Simulation summary

We ran DD-PBE0 on HSE06 geometries on platinum substituting for silicon in alpha-quartz SiO₂ [P3₂21] (charge 0, spin 1, about C2 symmetry, nucleus: O with 1 Si at 1.62 Å and 1 Pt at 1.87 Å, 1.87 Å from the atom with the most spin, mean of 2 alike) and found that its ¹⁷O Fermi contact term is -15.2 MHz, its ¹⁷O axial hyperfine parameter b with A∥ = a + 2b is -18.1 MHz, its C_Q(¹⁷O) is -6.32 MHz and its net spin within the atom's Voronoi cell is 0.214 electrons. We ran DD-PBE0 on HSE06 geometries on tin substituting for indium paired with a gallium vacancy defect in ZnGaInO₄ [P2/m] (Ga and Zn ordered in rows, charge -1, spin 1/2, on the In site with 6 O at a mean 2.19 Å, about C1 symmetry, nucleus: O with 2 Ga at 1.90 to 1.91 Å and 1 Zn at 1.99 Å, 2.59 Å from the atom with the most spin) and found that its ¹⁷O Fermi contact term is -7.01 MHz, its ¹⁷O axial hyperfine parameter b with A∥ = a + 2b is -6.64 MHz, its C_Q(¹⁷O) is 4.89 MHz and its net spin within the atom's Voronoi cell is 0.034 electrons. We ran r2SCAN on HSE06 geometries on germanium substituting for aluminum paired with an aluminum vacancy defect in α-Al₂O₃ (charge 0, spin 1, about C1 symmetry, nucleus: O with 3 Al at 1.87 to 1.94 Å, with the most spin, mean of 2 alike) (remark: the ground state is unsure; in a test radical the isotropic part was over 25% off the all-electron value) and found that its ¹⁷O Fermi contact term is -46.1 MHz and its ¹⁷O axial hyperfine parameter b with A∥ = a + 2b is -55.5 MHz. We ran HSE06 on arsenic substituting for hafnium in monoclinic HfO₂ [P2₁/c] (charge 0, spin 1/2, about C1 symmetry, nucleus: O with 1 As at 1.81 Å and 2 Hf at 2.12 to 2.14 Å, 1.81 Å from the atom with the most spin) (remark: this charge is never the stable one) and found that its ¹⁷O Fermi contact term is -5.70 MHz, its ¹⁷O axial hyperfine parameter b with A∥ = a + 2b is -9.51 MHz, its C_Q(¹⁷O) is -5.60 MHz, its EFG asymmetry parameter η is 0.49, its net spin within the atom's Voronoi cell is 0.051 electrons and its site-projected net spin of s character (PAW sphere) is 0.001 electrons.